{"compound": "Li3(SO4)Br", "space_group": "P63mc", "method": "r2SCAN meta-GGA", "net spin moment [μB per atom]": 0.00}
{"compound": "Li2Be3S4", "space_group": "P-4m2", "method": "r2SCAN meta-GGA", "net spin moment [μB per atom]": 0.00}
{"compound": "Mg2Pt2SnSi", "space_group": "P21/m", "method": "r2SCAN meta-GGA", "net spin moment [μB per atom]": 0.00}
{"compound": "ZrRu6P4", "space_group": "P-6m2", "method": "DFT (PBEsol)", "net spin moment [μB per atom]": 0.00}
{"compound": "SrZnH4", "space_group": "I41/a", "method": "r2SCAN meta-GGA", "net spin moment [μB per atom]": 0.00}
{"compound": "Rb2Zn2O3", "space_group": "P21/c", "method": "r2SCAN meta-GGA", "net spin moment [μB per atom]": 0.00}
{"compound": "UNiC2", "space_group": "P4/nmm", "method": "r2SCAN meta-GGA", "net spin moment [μB per atom]": 0.46}
{"compound": "CuGa", "space_group": "P-3m1", "method": "r2SCAN meta-GGA", "net spin moment [μB per atom]": 0.00}
{"compound": "TiNiGe", "space_group": "Pnma", "method": "r2SCAN meta-GGA", "net spin moment [μB per atom]": 0.00}
{"compound": "CdNiO3", "space_group": "R-3", "method": "r²SCAN+U", "net spin moment [μB per atom]": 0.00}
{"compound": "CsY4In5", "space_group": "P4/mmm", "method": "DFT (PBE)", "net spin moment [μB per atom]": 0.00}
{"compound": "La2MgAl2S7", "space_group": "P21", "method": "r2SCAN meta-GGA", "net spin moment [μB per atom]": 0.00}